DFT results

When cubic Pu3Ga is calculated with r²SCAN (remark: not the ground state), the magnetic moment per atom is 4.29 μB/atom.
When a (100)-oriented surface of CoNi4 (space group I4/m, no. 87) (d_slab = 8.2 Å) is calculated with r²SCAN, the magnetic moment per atom is 0.99 μB/atom.